First-principles data

| Compound | Case | Theory | Remark | Result |
|---|---|---|---|---|
| isolated H⁰–B⁰ atom pair | b = 0 trajectory on the lowest electronic state found, as a function of relative translational energy | scalar-relativistic CCSD(T) | not checked against measurements | internuclear separation at closest approach for E = 1 eV 0.784 Å; internuclear separation at closest approach for E = 3 eV 0.730 Å; internuclear separation at closest approach for E = 10 eV 0.613 Å; internuclear separation at closest approach for E = 30 eV 0.4563 Å; internuclear separation at closest approach for E = 100 eV 0.2671 Å; internuclear separation at closest approach for E = 300 eV 0.1335 Å |
| isolated Be⁰–Si⁰ atom pair | b = 0 trajectory on the lowest electronic state found, as a function of relative translational energy | scalar-relativistic CCSD(T) | not checked against measurements | internuclear separation at closest approach for E = 1 eV 1.620 Å; internuclear separation at closest approach for E = 3 eV 1.492 Å; internuclear separation at closest approach for E = 10 eV 1.238 Å; internuclear separation at closest approach for E = 30 eV 0.914 Å; internuclear separation at closest approach for E = 100 eV 0.622 Å; internuclear separation at closest approach for E = 300 eV 0.4238 Å |
| isolated Ni⁰–Y⁰ atom pair | b = 0 trajectory on the lowest electronic state found, as a function of relative translational energy | scalar-relativistic PBE0 | not checked against measurements | internuclear separation at closest approach for E = 1000 eV 0.596 Å; internuclear separation at closest approach for E = 3000 eV 0.4155 Å |
| an isolated pair of neutral C and Cl atoms | lowest electronic state found, head-on collision, by centre-of-mass energy | scalar-relativistic ωB97M-V | not checked against measurements | internuclear separation at closest approach for E = 1 eV 1.230 Å; internuclear separation at closest approach for E = 3 eV 1.185 Å; internuclear separation at closest approach for E = 10 eV 1.082 Å; internuclear separation at closest approach for E = 30 eV 0.936 Å; internuclear separation at closest approach for E = 100 eV 0.728 Å; internuclear separation at closest approach for E = 300 eV 0.495 Å |
| isolated S⁰–W⁰ atom pair | b = 0 trajectory on the lowest electronic state found, as a function of relative translational energy | scalar-relativistic MP2 | not checked against measurements | internuclear separation at closest approach for E = 1000 eV 0.580 Å |
| isolated Ca⁰–La⁰ atom pair | b = 0 trajectory on the lowest electronic state found, as a function of relative translational energy | scalar-relativistic ωB97M-V | not checked against measurements | internuclear separation at closest approach for E = 1000 eV 0.608 Å; internuclear separation at closest approach for E = 3000 eV 0.4226 Å |
| isolated Sr⁰–Rh⁰ atom pair | b = 0 trajectory on the lowest electronic state found, as a function of relative translational energy | scalar-relativistic LDA | not checked against measurements | internuclear separation at closest approach for E = 1 eV 1.695 Å; internuclear separation at closest approach for E = 3 eV 1.642 Å; internuclear separation at closest approach for E = 10 eV 1.521 Å; internuclear separation at closest approach for E = 30 eV 1.351 Å; internuclear separation at closest approach for E = 100 eV 1.120 Å; internuclear separation at closest approach for E = 300 eV 0.903 Å |
| isolated N⁰–La⁰ atom pair | b = 0 trajectory on the lowest electronic state found, as a function of relative translational energy | scalar-relativistic PBE0 | not checked against measurements | internuclear separation at closest approach for E = 1 eV 1.364 Å; internuclear separation at closest approach for E = 3 eV 1.329 Å; internuclear separation at closest approach for E = 10 eV 1.241 Å; internuclear separation at closest approach for E = 30 eV 1.104 Å; internuclear separation at closest approach for E = 100 eV 0.901 Å; internuclear separation at closest approach for E = 300 eV 0.676 Å |